Formula; Space group; Theory; Result
CrNb4N5; C2/m; GGA-PBE; "density 7.830 g cm⁻³; mean nearest-neighbour distance 2.134 Å; a-axis lattice constant 10.26 Å; b-axis length 3.090 Å; lattice parameter c 7.601 Å; ∠(a, c) of the conventional cell 119.6 deg"
ordered Sc0.5Al0.5N; P4/mmm; GGA-PBEsol; "density 4.182 g cm⁻³; mean nearest-neighbour distance 2.145 Å; a-axis lattice constant 3.034 Å; lattice parameter c 4.311 Å; ⟨d_NN⟩ (Al site, 6-fold coordination) 2.149 Å"